First-principles data

Ir5Pt3Ni2 (Cm) was studied in DFT (r2SCAN) (remark: doubtful: it includes the strain energy of another functional's geometry), where its energy of mixing from Ir4Ni and Pt4Ni in the R-3m structure equals 64.48 meV/atom.
Within DFT (r2SCAN), Ir2Pt2Ni (C2/m) (remark: doubtful: it includes the strain energy of another functional's geometry) is found to have an energy of mixing from Ir4Ni and Pt4Ni in the R-3m structure of 91.54 meV/atom.